Calculated properties

[transition-state theory on ωB97M-V//r2SCAN+rVV10] amorphous SiO2 with 4.1 OH·nm⁻² following the surface reaction O-H* + Ru(cymene)(chd) → O-Ru(cymene)(chd·H)*, reaction Ru(cymene)(chd·H)* + H2 → Ru(chd·H)(H2)* + cymene (with further changes of bonds), 1.45 nm² cell, gas at 10 Pa (remark: not checked against measurements; a lower path may exist; one patch of a glass that a learned potential made; other bonds change too; the precursor's own reaction is doubtful; the saddle covers only part of the step; the slab has a lower form; with estimated vibrations): log10 of the net rate per site in s⁻¹ at 150 °C, for this reaction in the absence of competing ones = -12.3, log10 of the net rate per site in s⁻¹ at 250 °C, for this reaction in the absence of competing ones = -8.8, log10 of the net rate per site in s⁻¹ at 350 °C, for this reaction in the absence of competing ones = -6.6, log10 of the net rate per site in s⁻¹ at 450 °C, for this reaction in the absence of competing ones = -5.0
[transition-state theory on optB88-vdW//r2SCAN+rVV10] amorphous HfO2 with 6.7 OH/nm², reaction C6H5FN* + H* → FC6H4NH2 at a full inhibitor layer of FC6H4NH2 (bound by FC6H4NH2 + OH* → C6H5NF* + H2O; 3.3 per nm²), 1.19 nm² cell (remark: r2SCAN+rVV10 missed its lab check on layers' densities and losses; one patch of a glass that a learned potential made; with estimated vibrations): log10[k₊ (s⁻¹)] for the forward reaction at 250 °C = 3.9
[optB88-vdW//r2SCAN+rVV10] bare TiN(100), reaction Ru(cymene)(chd) → Ru(cymene)* + chd* (Ru(cymene)(chd) = (1,3-cyclohexadiene)(p-cymene)ruthenium) at a full inhibitor layer of acetylacetone (enol) (bound by Hacac → C5H7O2* + ½ H2; 3.4 per nm²), 1.78 nm² cell (remark: not checked against measurements; a surface atom is drawn up, over an unknown barrier; from a constrained structure, not a true saddle; its electronic state is in doubt): Ea from the adsorbed state = 6.98 eV
[rev-vdW-DF2//r2SCAN+rVV10] hydroxylated m-ZrO2(-111) surface (4.5 bridging OH/nm²), reaction Ru(acac)3 → RuC15H21O6* (in which its C bonds to the surface's O; Ru(acac)3 = tris(acetylacetonato)ruthenium), 1.33 nm² cell (remark: r2SCAN+rVV10 missed its lab check on barriers; crowded by its periodic images): TS energy relative to separated reactants = -0.42 eV
[transition-state theory on r2SCAN+rVV10] clean c-TaN(100), distorted, tetrakis(dimethylamido)hafnium adsorbed on a full inhibitor layer of aniline (bound by aniline → C6H6N* + ½ H2; 3.9 per nm²), less one molecule per cell,, 1.54 nm² cell, gas at 10 Pa (remark: not checked against measurements; its electronic state is in doubt; the ideal slab's distortion is peculiar to this cell; with estimated vibrations): log10(equilibrium coverage) of the molecularly adsorbed species at 250 °C, as a fraction of sites and with reactions neglected = -4.6
[transition-state theory on rev-vdW-DF2//r2SCAN+rVV10] bare WC(0001), W-terminated, MoO2Cl2 adsorbed, 0.88 nm² cell, gas at 10 Pa (remark: not checked against measurements; a bond of the adsorbed molecule is much longer than in the gas; a lower, reacted state exists; a structure isn't fully relaxed): log10(equilibrium coverage) of the molecularly adsorbed species at 250 °C, as a fraction of sites and with reactions neglected = 0.0
[transition-state theory on ωB97M-V//r2SCAN+rVV10] β-Si3N4(0001) with 6.0 OH and 6.0 NH per nm², carrying the product of O-H* + Ru(cymene)(chd) → O-Ru(cymene)(chd·H)*, H2 adsorbed, 1.50 nm² cell, gas at 10 Pa (remark: not checked against measurements; the slab has a lower form): log10(equilibrium coverage) of the molecularly adsorbed species at 250 °C, as a fraction of sites and with reactions neglected = -7.8
[transition-state theory on optB88-vdW//r2SCAN+rVV10] amorphous Al2O3 with 7.2 OH per nm², reaction [C6H5FN]* + MoCl5 → Cl* + [C6H5FN]MoCl4 at a full inhibitor layer of FC6H4NH2 (bound by FC6H4NH2 + OH* → C6H5NF* + H2O; 3.6 per nm²), 1.11 nm² cell, gas at 10 Pa (remark: not checked against measurements; from a constrained structure, not a true saddle; one patch of a glass that a learned potential made; the adsorbed precursor is ionized, so this holds only at about one per cell; the constraint may raise the top; the slab has a lower form; with estimated vibrations): Arrhenius activation energy of the surface reaction starting from the adsorbed state at 400 °C = 1.53 eV, log10(k/s⁻¹) from the adsorbed state at 400 °C = -1.1
[r2SCAN+rVV10] clean (110) facet of Mo, triisobutylaluminium adsorbed on a full inhibitor layer of aniline (bound by aniline → C6H6N* + ½ H2; 2.6 per nm²), 1.54 nm² cell: shortest distance from the molecule's Al to an inhibitor's C = 2.80 Å, precursor Al height above the top non-hydrogen atom of the undisturbed layer = 2.6 Å, net Bader charge on the adsorbed molecule = -0.01 e
[r2SCAN+rVV10] La2O3(0001) (hexagonal, hydroxylated, 10.0 OH/nm²), reaction O-H* + Ru(dmbd)(CO)3 → O-Ru(CO)3(dmbd·H)* (Ru(dmbd)(CO)3 = tricarbonyl(2,3-dimethylbutadiene)ruthenium), 1.20 nm² cell (remark: this method missed its lab check on barriers; a lower path may exist; other bonds change too; the slab has a lower form; the surface has many forms, and lower ones may exist): Ea from the adsorbed state = 1.72 eV, TS energy relative to separated reactants = 0.88 eV
[transition-state theory on HSE06-D3(BJ)//r2SCAN+rVV10] amorphous Ta2O5 with 4.7 OH per nm², reaction O-H* + MoCl5 → O-MoCl4* + HCl at a full inhibitor layer of butanethiol (bound by BuSH + OH* → C4H9S* + H2O; 3.1 per nm²), less one molecule per cell,, 1.27 nm² cell, gas at 10 Pa (remark: not checked against measurements; from a constrained structure, not a true saddle; one patch of a glass that a learned potential made; the products lie above the transition state; the slab has a lower form; with estimated vibrations): log10(k/s⁻¹) from the adsorbed state at 400 °C = 12.8
[transition-state theory on rev-vdW-DF2//r2SCAN+rVV10] disordered RuO2 layer on Ru(0001), with 3.8 OH per nm² (a model of ruthenium's native oxide), carrying the product of O-H* + RuO4 → O-RuO3(OH)*, reaction RuO3(OH)* + H2 → RuHO2(OH)2*, 1.57 nm² cell, gas at 10 Pa (remark: not checked against measurements; its electronic state is in doubt; one patch of a glass that a learned potential made; the reference surface relaxed to a lower form; the surface rearranged as it relaxed; with estimated vibrations): log10(k/s⁻¹) from the adsorbed state at 250 °C = 3.7
[transition-state theory on HSE06-D3(BJ)//r2SCAN+rVV10] Ge(100)-(2×1), with one H on each dimer atom, bis(ethylcyclopentadienyl)ruthenium adsorbed, 1.28 nm² cell (remark: not checked against measurements): Arrhenius activation energy of molecular desorption at 250 °C = 0.75 eV, decadic logarithm of the molecular desorption rate constant in s⁻¹ at 150 °C = 8.3, decadic logarithm of the molecular desorption rate constant in s⁻¹ at 250 °C = 10.1, decadic logarithm of the molecular desorption rate constant in s⁻¹ at 350 °C = 11.2, decadic logarithm of the molecular desorption rate constant in s⁻¹ at 450 °C = 12.0
[transition-state theory on optB88-vdW//r2SCAN+rVV10] clean (111) facet of Cu, reaction Ru(tmm)(CO)3 → Ru(CO)3* + tmm* (Ru(tmm)(CO)3 = tricarbonyl(trimethylenemethane)ruthenium) at a full inhibitor layer of 1,2,4-triazole (bound by triazole → C2H2N3* + ½ H2; 5.4 per nm²), 1.48 nm² cell, gas at 10 Pa (remark: not checked against measurements; a lower path may exist; from a constrained structure, not a true saddle; the final products' energy is unknown; the inhibitors move aside, over an unknown barrier; with estimated vibrations): log10 of the net rate per site in s⁻¹ at 150 °C, for this reaction in the absence of competing ones = -18.1, log10 of the net rate per site in s⁻¹ at 250 °C, for this reaction in the absence of competing ones = -14.7, log10 of the net rate per site in s⁻¹ at 350 °C, for this reaction in the absence of competing ones = -12.4
[transition-state theory on r2SCAN+rVV10] a-WO3 surface (4.1 OH nm⁻²) representing the native oxide of tungsten, bis(ethylcyclopentadienyl)ruthenium adsorbed on a full inhibitor layer of 3-hexyne (bound by hexyne + H* → C6H11*; 2.7 per nm²), less one molecule per cell,, 1.46 nm² cell (remark: not checked against measurements; one patch of a glass that a learned potential made; with estimated vibrations): Arrhenius activation energy of molecular desorption at 250 °C = 0.83 eV, lg(A/s⁻¹) for desorption of the undissociated molecule, T = 250 °C = 18.2, decadic logarithm of the molecular desorption rate constant in s⁻¹ at 150 °C = 8.3, decadic logarithm of the molecular desorption rate constant in s⁻¹ at 250 °C = 10.2, decadic logarithm of the molecular desorption rate constant in s⁻¹ at 350 °C = 11.5
[rev-vdW-DF2//r2SCAN+rVV10] wurtzite CoO(0001) with 5.7 bridging OH per nm² (a model of cobalt's native oxide), reaction O-H* + Mo(NtBu)2(NMe2)2 → O-Mo(NtBu)(NHtBu)(NMe2)2* (Mo(NtBu)2(NMe2)2 = bis(tert-butylimido)bis(dimethylamido)molybdenum), 1.40 nm² cell (remark: not checked against measurements; this method nearly closes the oxide's gap): reaction energy to the adsorbed products, relative to the separated reactants = -1.81 eV
[transition-state theory on rev-vdW-DF2//r2SCAN+rVV10] W(110), with half a layer of O in threefold hollows (2×1), reaction Ru(tmm)(CO)3 → Ru(tmm)(CO)2* + CO* (Ru(tmm)(CO)3 = tricarbonyl(trimethylenemethane)ruthenium) at a full inhibitor layer of (dimethylamino)trimethylsilane (bound by SiMe3(NMe2) → SiC3H9* + C2H6N*; 1.2 per nm²), less one molecule per cell,, 1.70 nm² cell, gas at 10 Pa (remark: not checked against measurements; from a constrained structure, not a true saddle; other bonds change too; the top may be a constrained point on the way into the layer; with estimated vibrations): log10(k/s⁻¹) from the adsorbed state at 250 °C = 6.6, log10 of the back-reaction rate constant in s⁻¹ at 250 °C = 10.4, log10 of the gross forward rate per site in s⁻¹ at 250 °C, not corrected for the reverse reaction = -1.5
[r2SCAN+rVV10] clean (0001) facet of Ru, (cyclopentadienyl)tris(dimethylamido)hafnium adsorbed on a full inhibitor layer of butyl(dimethylamino)dimethylsilane (bound by SiMe2(nBu)(NMe2) → SiC8H20N* + ½ H2; 1.9 per nm²), less one molecule per cell,, 1.57 nm² cell: shortest carbon–ruthenium distance, from the molecule to the surface = 2.12 Å, precursor Hf height above the top non-hydrogen atom of the undisturbed layer = -2.6 Å, net Bader charge on the adsorbed molecule = -0.39 e
[rev-vdW-DF2//r2SCAN+rVV10] amorphous Si2N2O with 1.7 NH2, 3.4 OH and 3.4 NH per nm², reaction Ru(PhEt)(Et-chd) → Ru(PhEt)* + Et-chd (Ru(PhEt)(Et-chd) = (1-ethyl-1,4-cyclohexadiene)(ethylbenzene)ruthenium), 1.18 nm² cell (remark: not checked against measurements; its edge-sharing tetrahedra may be unusually reactive; one patch of a glass that a learned potential made; the slab has a lower form): E(separated products) − E(separated reactants) = 1.81 eV
[transition-state theory on r2SCAN+rVV10 (no better than guessing on published processes)] bare Ru(0001) versus hydroxylated monoclinic ZrO2(-111), with 4.5 bridging OH per nm², initial uptake of bis(acetylacetonato)dicarbonylruthenium with no inhibitor, precursor at 10 Pa (remark: this method missed its lab check on sticking probabilities; first steps on ideal surfaces, not a film's selectivity; this approach missed its lab check on selectivity; uptake on Ru(0001) may be too high; uptake on ZrO2 may be too high): log10 of the uptake rate ratio of Ru(0001) to ZrO2 at 150 °C = 0.0
[transition-state theory on rev-vdW-DF2//r2SCAN+rVV10] Cl-capped silicon (100)-(2×1) surface, one Cl on each atom of the dimers, reaction Mo(PhEt)2 → Mo(PhEt)* + PhEt (Mo(PhEt)2 = bis(ethylbenzene)molybdenum), 1.18 nm² cell, gas at 10 Pa (remark: this method missed its lab check on sticking probabilities; a lower path may exist; a structure isn't fully relaxed; an electron probably moves on adsorption; from a constrained structure, not a true saddle; its electronic state is in doubt; with estimated vibrations): log10 of the net rate per site in s⁻¹ at 150 °C, for this reaction in the absence of competing ones = -18.6, log10 of the net rate per site in s⁻¹ at 250 °C, for this reaction in the absence of competing ones = -15.7, log10 of the net rate per site in s⁻¹ at 350 °C, for this reaction in the absence of competing ones = -13.6, log10 of the net rate per site in s⁻¹ at 450 °C, for this reaction in the absence of competing ones = -12.1
[optB88-vdW//r2SCAN+rVV10] clean (111) facet of Pt, MoCl5 adsorbed on a full inhibitor layer of pyridine (bound by pyridine → C5H4N* + ½ H2; 4.2 per nm²), less one molecule per cell,, 1.67 nm² cell (remark: not checked against measurements; the inhibitors move aside, over an unknown barrier): energy change on adsorption of the intact molecule (negative if bound) = -1.76 eV
[optB88-vdW//r2SCAN+rVV10] clean (111) facet of Ir, reaction C4H9S* → C4H9* + S* at a full inhibitor layer of butanethiol (bound by BuSH → C4H9S* + ½ H2; 5.7 per nm²), 1.59 nm² cell (remark: r2SCAN+rVV10 missed its lab check on layers' densities and losses): reaction barrier = 0.70 eV